Calculated properties

θ-alumina in #12, N-on-O substitution, on the O site with 3 Al neighbours at a mean 1.83 Å, net spin 0 μB at charge +3 and 1 μB at charge +2
functional: HISS
remark: it has rearranged away from the named sites; the same atoms are lower as another defect; a lower electronic state was found; one vibration describes it poorly; such values missed their lab check
Huang-Rhys parameter for charge state +3, from the relaxed geometry of charge state +2: 27
accepting-mode phonon energy ħΩ for charge state +3, along the +3/+2 configuration coordinate: 82 meV
Huang-Rhys parameter for charge state +2, from the relaxed geometry of charge state +3: 93
accepting-mode phonon energy ħΩ for charge state +2, along the +3/+2 configuration coordinate: 60 meV